r2SCAN run on YAlO3 [Pmc21] finished: stiffness coefficient c44 = 87.6 GPa, stiffness coefficient c55 = 137 GPa, stiffness coefficient c66 = 120 GPa
r2SCAN+rVV10 run on Au1 Fr1 S3 Si1 [C2/m] finished: single-axis rms displacement u_rms (Fr, 298 K) = 0.182 Å, single-axis rms displacement u_rms (Au, 298 K) = 0.151 Å, single-axis rms displacement u_rms (Si, 298 K) = 0.138 Å, single-axis rms displacement u_rms (S, 298 K) = 0.151 Å
r2SCAN run on Ge1 O6 Se1 Sr1 [P312], at T = 300 K finished: frequency at 50% cumulative lattice thermal conductivity for 100 nm grains = 100 cm⁻¹, frequency at 90% cumulative lattice thermal conductivity for 100 nm grains = 301 cm⁻¹
HSE06 + spin-orbit coupling run on Hf1 O8 P2 Sn1 [C2/m], conduction electrons finished: Seebeck coefficient (1e+18 cm⁻³ doping, 600 K) = -774 μV K⁻¹, Seebeck coefficient (1e+19 cm⁻³ doping, 600 K) = -576 μV K⁻¹, Seebeck coefficient (1e+20 cm⁻³ doping, 600 K) = -377 μV K⁻¹, Seebeck coefficient (1e+21 cm⁻³ doping, 600 K) = -176 μV K⁻¹
r2SCAN+rVV10 run on ferroelastic lead phosphate finished: RMS atomic displacement (Pb, a axis, 298 K) = 0.101 Å, rms displacement u_rms of Pb along [010] at T = 298 K = 0.131 Å, rms displacement of Pb along c at 298 K = 0.142 Å, RMS atomic displacement (P, a axis, 298 K) = 0.084 Å, rms displacement u_rms of P along [010] at T = 298 K = 0.104 Å, rms displacement of P along c at 298 K = 0.097 Å
r2SCAN run on sodium yttrium oxide [C2/c] finished: single-axis rms displacement u_rms (Na, 0 K) = 0.065 Å, single-axis rms displacement u_rms (Y, 0 K) = 0.034 Å, single-axis rms displacement u_rms (O, 0 K) = 0.056 Å
r2SCAN run on barium gallate [Cmc21] finished: relative change in cell parameter a (%) for a relative volume change of 1% = 0.51, axial strain εb (%) at a volume strain of 1% = 0.17, percent c-axis strain at 1% volumetric strain = 0.32
r2SCAN+rVV10 run on NaAcPo2 [R-3m] finished: specific heat at constant volume at 298 K = 0.147 J/g·K
r2SCAN+rVV10 run on bismuth telluride [P-3m1], at T = 300 K finished: median vg of heat-carrying phonons along the κ_max direction = 1.0 km s⁻¹, median heat-carrier lifetime in the most thermally conductive direction = 26 ps
HSE06 + spin-orbit coupling run on F1 O3 Sc1 Sr2 [P4/nmm], positive charge carriers (holes) finished: Seebeck coefficient (1e+18 cm⁻³ doping, 300 K) = 619 μV K⁻¹, Seebeck coefficient (1e+19 cm⁻³ doping, 300 K) = 421 μV K⁻¹, Seebeck coefficient (1e+20 cm⁻³ doping, 300 K) = 222 μV K⁻¹, Seebeck coefficient (1e+21 cm⁻³ doping, 300 K) = 49 μV K⁻¹
r2SCAN+rVV10 run on NiP2S6 [C2] finished: avg. on-site spring constant k of Ni = 192 N/m, avg. on-site spring constant k of P = 370 N/m, avg. on-site spring constant k of S = 151 N/m
r2SCAN run on Al2 Se2 Te2 Zn1 [C2] finished: slope of Eg(T) at T = 300 K = -0.54 meV/K, band gap ZPR = -90 meV, vibrational correction to the energy gap at 300 K including zero-point motion = -205 meV, Eg(300 K) − Eg(0 K) = -115 meV, average high-frequency dielectric constant ε∞ = 6.60
r2SCAN+rVV10 and r2SCAN run on Ag1 Ba1 La1 S2 Se1 [Cmcm] finished: averaged LO-phonon energy ELO = 26 meV
r2SCAN run on cubic rubidium cadmium fluoride [Pm-3m] finished: cell volume per atom = 17.2 Å^3/atom
r2SCAN + spin-orbit coupling run on Be1 Li1 N1 [P21/c], conduction electrons finished: peak relaxation-time-normalized power factor at 900 K with S at least 100 μV K⁻¹ in absolute value = 18 ×10¹⁰ W/(m K² s)
r2SCAN+U run on As2 Ni2 O8 Sr1 [R-3] finished: maximum phonon frequency = 924 cm⁻¹, highest long-wavelength LO phonon frequency ωLO = 919 cm⁻¹, mean phonon frequency = 378 cm⁻¹, Debye temperature from the mean phonon frequency = 724 K, maximum phonon gap = 245 cm⁻¹, ZPE = 70.2 meV atom⁻¹